DFT results

crystal & space group & system & theory & remark & result & experiment \\
\hline
CsCl-type cesium bromide & - & - & AM05 & doubtful & hole eff. mass (directional harmonic avg.) 1.323 mₑ & - \\
cubic SZO & Pm$\bar{3}$m & - & GLLB-SC & doubtful & hole eff. mass (directional harmonic avg.) 1.575 mₑ & - \\
SnGeSeTe & Pmc2$_{1}$ & - & rev-vdW-DF2 & - & hole eff. mass (directional harmonic avg.) 0.304 mₑ & - \\
ScGaAlBP$_{4}$ & Pm & periodic 1/1 multilayer & r²SCAN & doubtful & hole eff. mass (directional harmonic avg.) 0.819 mₑ & - \\
Zn$_{2}$SeS & Pmn2$_{1}$ & - & optB88-vdW & - & hole eff. mass (directional harmonic avg.) 0.328 mₑ & - \\
Na$_{2}$TaNbO$_{6}$ & R3 & - & r²SCAN & doubtful & hole eff. mass (directional harmonic avg.) 4.375 mₑ & - \\
paraelectric lithium niobate & - & - & PW91 & doubtful & hole eff. mass (directional harmonic avg.) 0.851 mₑ & - \\
gallium nitride (GaN) & - & - & GGA-PBEsol & - & hole eff. mass (directional harmonic avg.) 0.422 mₑ & hole mass = 0.6 m_e (300 K) \\
anti-K2NiF4-type Ca$_{4}$As$_{2}$O & - & - & PW91 & - & hole eff. mass (directional harmonic avg.) 0.336 mₑ & - \\
scandia (Sc$_{2}$O$_{3}$) & P$\bar{3}$m1 & - & GGA-PBE & - & hole eff. mass (directional harmonic avg.) 0.822 mₑ & - \\
CsRbSn$_{2}$Br$_{6}$ & P4/mmm & periodic 2/2 multilayer & PBE+D3(BJ) & - & hole eff. mass (directional harmonic avg.) 0.047 mₑ & - \\
SnSiO$_{4}$ & F$\bar{4}$3m & - & GGA-PBEsol & doubtful & hole eff. mass (directional harmonic avg.) 2.526 mₑ & - \\
Cd$_{2}$ZnS$_{2}$Te & Imm2 & - & GGA-PBEsol & doubtful & hole eff. mass (directional harmonic avg.) 0.167 mₑ & - \\
PbMgSe2 & P63mc & - & GGA-PBEsol & - & hole eff. mass (directional harmonic avg.) 0.525 mₑ & - \\
Zn$_{2}$AlInP$_{2}$S$_{2}$ & R3m & periodic 1/1 multilayer & DFT-LDA & - & hole eff. mass (directional harmonic avg.) 0.277 mₑ & - \\
NaAgTe & P4/nmm & - & GGA-PBE & - & hole eff. mass (directional harmonic avg.) 0.176 mₑ; Γ-point frequency of the computational cell's topmost phonon branch 136.2 cm⁻¹ & - \\
AlGaN$_{2}$ & Pmn2$_{1}$ & periodic 4/4 multilayer & GGA-PBE & - & hole eff. mass (directional harmonic avg.) 0.560 mₑ & - \\
CsRbAu$_{2}$Te$_{2}$ & Pmm2 & periodic 1/1 multilayer & GGA-PBEsol & doubtful & hole eff. mass (directional harmonic avg.) 0.341 mₑ & - \\
ZnCdSeTe & P$\bar{4}$m2 & periodic 4/4 multilayer & GGA-PBEsol & - & hole eff. mass (directional harmonic avg.) 0.161 mₑ & - \\
Mg$_{2}$RbAgF$_{6}$ & P4/mmm & periodic 2/2 multilayer & WC & doubtful & hole eff. mass (directional harmonic avg.) 3.252 mₑ & - \\
Cd$_{2}$MgZnTe$_{4}$ & P222$_{1}$ & periodic 2/2 multilayer & GGA-PBEsol & - & hole eff. mass (directional harmonic avg.) 0.222 mₑ & - \\
wurtzite ZnSe & P63mc & - & GGA-PBEsol & - & hole eff. mass (directional harmonic avg.) 0.260 mₑ & ZnSe (phase not stated): hole mass = 0.6 m_e (300 K, zincblende and wurtzite not distinguished) \\
RbNaLi2Se4 & P-6m2 & 1 + 1 superlattice & PBE+D3(BJ) & - & hole eff. mass (directional harmonic avg.) 0.824 mₑ & - \\
Ag$_{2}$TaNbO$_{6}$ & R32 & periodic 2/2 multilayer & LAK & - & hole eff. mass (directional harmonic avg.) 1.799 mₑ & - \\
In$_{2}$Al$_{2}$SbAsP$_{2}$ & Pmm2 & periodic 1/1 multilayer & GGA-PBEsol & doubtful & hole eff. mass (directional harmonic avg.) 0.369 mₑ & - \\
AlGaP$_{2}$ & P$\bar{4}$m2 & periodic 3/3 multilayer & revPBE & - & hole eff. mass (directional harmonic avg.) 0.280 mₑ & - \\
SnGe$_{3}$Te$_{2}$Se$_{2}$ & Pm & - & DFT-LDA & - & hole eff. mass (directional harmonic avg.) 0.422 mₑ & - \\
In3GaTe2SeS & P3m1 & 1 + 1 superlattice & r2SCAN+D3(BJ) & - & hole eff. mass (directional harmonic avg.) 0.293 mₑ & - \\
PbHfN2 & Ima2 & - & GGA-PBEsol & doubtful & hole eff. mass (directional harmonic avg.) 1.152 mₑ & - \\
KLaHfTiO$_{6}$ & Pm & periodic 1/1 multilayer & GGA-PBEsol & doubtful & hole eff. mass (directional harmonic avg.) 1.401 mₑ & - \\
tetragonal LaScTa2O8 & I-4 & - & GGA-PBEsol & - & hole eff. mass (directional harmonic avg.) 1.729 mₑ & - \\
YScAlInN$_{4}$ & Pm & periodic 2/2 multilayer & GGA-PBE & - & hole eff. mass (directional harmonic avg.) 2.280 mₑ & - \\